Simulation summary

Within r²SCANh, Mg8Cd15GeS24 in #1 is found to have a calculated fundamental gap including spin–orbit effects of 1.87 eV, a D_calc of 3.86 g/cm3 and an energy relative to competing phases of 34 meV atom⁻¹. Within r²SCAN+rVV10, ordered Cd0.8Zn0.2S in #82 is found to have a D_calc of 4.73 g/cm3, an energy relative to competing phases of 6 meV atom⁻¹ and a cohesive energy of the solid of 3.04 eV/atom. Within DFT (r2SCAN), a (103)-oriented Sr3Pt2Ga surface in #62 is found to have a surface formation energy of 0.6 J/m2. NaInSnSe4 in I-4 was studied in DD-r²SCANH with spin-orbit coupling, where its calculated band gap Eg equals 2.9 eV. Within r²SCAN+rVV10, Cs2NbSeBr5 in #107 is found to have a modulus of rigidity (G) of 8 GPa and a Young modulus of 21 GPa. a (11-20)-oriented Cu2Cd3P10 surface in #160 was studied in r²SCAN+rVV10, where its ionization energy equals 5.3 eV. Within DFT (r2SCAN), the (131) surface of Ti4GaN2 in Cmcm is found to have a surface formation energy of 2.1 J/m2. Within DFT (r2SCAN), LiHfAl6 in #123 is found to have a D_calc of 4.40 g/cm3, an energy relative to competing phases of 13 meV atom⁻¹, a cohesive energy of the solid of 3.94 eV/atom and a D(EF) of 0.33 per eV per atom. AlC4N2H4Br3 in C2/c was studied in r²SCAN+D4, where its D_calc equals 2.68 g/cm3 and its energy relative to competing phases equals 201 meV atom⁻¹. beta-Nb2N in P-31m was studied in DFT (r2SCAN), where its calculated band gap Eg equals 0.0 eV. As measured, Nb2N (hexagonal, P63/mmc) has a band gap of 0 eV (a metal, no gap). ordered Sc0.5Al0.5N in #33 was studied in r²SCAN+rVV10, where its D_calc equals 3.44 g/cm3, its energy relative to competing phases equals 191 meV atom⁻¹ and its cohesive energy of the solid equals 6.16 eV/atom. olivine-type Mn2SiS4 in #62 was studied in r²SCAN+rVV10, where its elongation of the Wulff shape equals 1.09, its ECS flatness equals 1.275, its Wulff area fraction of the main facet family equals 32 %, its area-averaged γ of the equilibrium crystal shape (ECS) equals 0.60 J/m2, its formation energy ΔEf for a 5 nm crystallite equals -0.881 eV/atom and its ECS sphericity equals 0.92. Within DFT (r2SCAN), Ca7CoNb8F48 in #2 (remark: the magnetic order is undecided) is found to have a largest atomic magnetic moment of 2.52 μB, a saturation magnetisation μ_0M_s of 0.05 T and a ferromagnetic stabilization energy relative to the lowest competing magnetic order of -15 meV per magnetic atom. Within hybrid DFT (HSE06), Li2Ti4O9 in #165 is found to have a calculated band gap Eg of 4.6 eV. Nitrogen incorporated on the sulfur sublattice (NS) in ordered Mg0.5Cd0.5S in #115 was studied in the study of a defect in HSE06 (with r²SCAN's lattice and size correction), where its donor ionisation energy EC − ED calculated with HSE06 equals 2.34 eV, its EA − E_VBM of the defect (HSE06) equals 0.98 eV and its HSE06 energy separation between the deepest defect level and the nearest band edge equals 0.98 eV. Within DFT (r2SCAN), a (001)-oriented Pd5PbSi surface in #123 is found to have a surface formation energy of 1.2 J/m2.